Simulation summary

scalar-relativistic Hartree-Fock predicts that an isolated Cr⁰–I⁰ atom pair (lowest electronic state found, relative to the separate atoms) (remark: not checked against measurements) has an interaction energy (0.7 Å apart) of 653.3 eV, an interaction energy (0.8 Å apart) of 414.7 eV, an interaction energy (0.9 Å apart) of 274.1 eV, an interaction energy (1 Å apart) of 182.5 eV, an interaction energy (1.1 Å apart) of 121.6 eV and an interaction energy (1.2 Å apart) of 80.70 eV.

r2SCAN+rVV10 predicts that the reaction Zn* + 2 HCl(g) + PMe3(g) → Zn vacancy holding 2 H + ZnCl2(PMe3)(g) at a top Zn atom (originally bonded to 3 O) on bare wurtzite ZnO(10-10) (1.34 nm² cell) (remark: not checked against measurements) has an overall reaction energy per atom removed of -2.29 eV.

HSE06 ΔSCF predicts that an O atom (bonded to 1 Si at 1.61 Å and 1 Al at 1.74 Å with an angle of 168°; 3.3 Å from the defect's centre; 1.2 Å into the amorphous Al2O3 from the interface) at a Si dangling bond (backed by three Si) (charge 0; spin moment 1 μB; 0.6 Å into the Si from the interface) in a stack of Al2O3 film on the Si(001) substrate (remark: atoms' shifts narrowly missed their lab check; one small model of the interface; the mean of any spin-split line) has a core-level O 1s binding-energy shift (relative to the same atom without the defect) of -0.01 eV.

r2SCAN + harmonic transition-state theory gives oxygen hopping between interstitial positions in Ag in Fm-3m, no. 225 (under 1 bar each of H2O and H2, as if the solution stayed dilute and no compound formed) (remark: this method missed its lab check on diffusivities) a log10 of the permeability in atoms/(m s) (100 °C) of -18.3, a log10 of the permeability in atoms/(m s) (400 °C) of -0.9 and a log10 of the permeability in atoms/(m s) (800 °C) of 7.3.

vdW-DF2 predicts that Si2H6 on Ir(111) precovered with 0.25 ML O in fcc sites, (2×2) cell (coverage 0.98 per nm², reacted: split into SiOH (with O from the surface, on Ir), 4 × H (on Ir) and SiH (on Ir and O), 4 Si-H and 1 Si-Si bonds opened) (remark: not checked against measurements) has a reactive adsorption energy from the gas (negative if exothermic) of -4.11 eV.

ωB97M-V//ωB97X-D3(BJ) predicts that the electron-attachment-induced cleavage of vapor-phase TaO2H into neutral Ta(O)H and the atomic oxygen anion (remark: not checked against measurements; a ground state's spin is unsure) has a thermochemical threshold energy at 0 K of 5.68 eV.

CCSD(T)//ωB97X-D3(BJ) gives the gas-phase dissociative electron attachment e⁻ + InMe(NH2)2 → In(NH2)2⁻ + CH3 (remark: not checked against measurements) a thermochemical threshold energy at 0 K of 0.88 eV.

r2SCAN predicts that a Ga atom (bonded to 4 O; 3.82 Å from the defect) at interstitial H (charge -1; as H on metal; nearest metals In at 1.8 Å, Ga at 2.8 Å, In at 3.1 Å, In at 3.1 Å and Zn at 3.2 Å) in low-density amorphous structure of InGaZnO4 at 4.75 grams per cubic centimetre (remark: not checked against measurements; a learned potential made the glass; usually not the lowest form at this charge; without the cell's charged background, about 0.2 eV higher per unit of positive charge; with the core hole its sign may differ) has an initial-state Ga 1s binding-energy shift (relative to its element's mean in the defect-free film) of -0.27 eV and an initial-state Ga 1s binding-energy shift (relative to the same atom without the defect) of -0.10 eV.